compound & symmetry & theory & result \\
\hline
CaMg$_2$Y$_3$Te$_3$Se$_3$ & Cm, no. 8 & DFT (r2SCAN) & mean bond length at the Ca site for 6-fold coordination 3.024 Å; mean bond length at the Mg site for 6-fold coordination 2.876 Å \\
SrCa$_4$CdSe$_6$ & C2/m, no. 12 & DFT (r2SCAN) & mean bond length at the Ca site for 6-fold coordination 2.973 Å; mean bond length at the Cd site for 6-fold coordination 2.922 Å \\